Calculated properties

We ran PBEsol on HgZnSe2 (P3m1) and found that its length of lattice vector a is 4.145 Å, its lattice parameter c is 6.877 Å, its crystallographic density D_x is 6.880 g cm⁻³, its nearest-neighbor distance averaged over all atoms is 2.503 Å and its shortest interatomic distance is 2.442 Å. When the (111) surface of Al3Zn (Pm-3m) (7.0 Å film) is calculated with PET-MAD-S 1.6 (machine-learned potential), the surface energy is 0.88 J m⁻².